Simulation summary

When rhombohedral BiTa2S4 (bismuth tantalum sulfide) (R-3m) is calculated with PBEsol with the coupling to phonons, the Sommerfeld coefficient γ is 11.41 mJ/(mol K²).
When trigonal Zr-Nb-Ga compound Zr3NbGa2 (P-3m1) is calculated with PBEsol with the coupling to phonons, the Sommerfeld coefficient γ is 20.63 mJ/(mol K²).
When tetragonal LaIrAs (lanthanum iridium arsenide) (I4_1md) is calculated with PBEsol with the coupling to phonons, the Sommerfeld coefficient γ is 6.97 mJ/(mol K²).
When orthorhombic LaIrAlSi (lanthanum iridium aluminum silicide) (Cmcm) is calculated with PBEsol with the coupling to phonons, the Sommerfeld coefficient γ is 10.89 mJ/(mol K²).